Calculations on Pb₂ZnSn₃S₆ (C2/m) with DFT-PBEsol yield a lowest zone-centre optic mode frequency (negative when imaginary) of -97.40 cm⁻¹.
Calculations on PdMgF₆ (R-3) with DFT-PBEsol (remark: without LO-TO splitting) yield an ω_max(Γ) of 594 cm⁻¹.
Calculations on SrTiPd₂Al (I-4m2) with DFT (r2SCAN) yield a formation energy of -0.6 eV/atom.
With DFT-PBEsol, we obtain for HfZrTi₂N₄ (Pmmm) a V/N of 11 Å^3/atom.
With hybrid DFT (HSE06), we obtain for RbNaBr₂ (R-3m) a computed band gap of 5.2 eV.
With DFT-PBEsol, we obtain for KNaAu₂Se₂ (Amm2) (remark: without LO-TO splitting) an ω_max(Γ) of 237 cm⁻¹.
Calculations on LiCuGa₂Se₄ (I-4) (+1.5% uniaxial strain along [110], other dimensions held) with DFT (r2SCAN) yield a computed lowest direct band-gap energy E_dir of 1.289 eV.
With PET-OMAD-S+D3(BJ) (machine-learned potential), we obtain for InTaO₄ (Cmmm) (+3% biaxial strain in the (001) plane) an E_strained − E_unstrained of 20.84 meV atom⁻¹ and a half-trace of the in-plane stress tensor (compression negative) of 8.841 GPa.
With RPA@r²SCAN, we obtain for RbTlS (R3m) a formation energy of -0.9 eV/atom.
With vdW-DF3-opt2, we obtain for BaSrMgP2 (Cm) a formation energy of -1.1 eV/atom.
Calculations on Sr₂Sc (R-3m) with hybrid DFT (HSE06) yield a lowest zone-centre optic mode frequency (negative when imaginary) of 45.58 cm⁻¹.
With vdW-DF, we obtain for SrZnO₂ (R-3m) (remark: without LO-TO splitting) an ω_max(Γ) of 708 cm⁻¹.